Calculations on a dilute Re solute in Ti3GaC2 in P63/mmc with r2SCAN yield an enthalpy of solution of Re substituting for Ti of -0.31 eV, an enthalpy of solution of Re substituting for Ti at the solubility limit of -0.10 eV and a relaxation volume of Re on the Ti site of -3.4 Å3.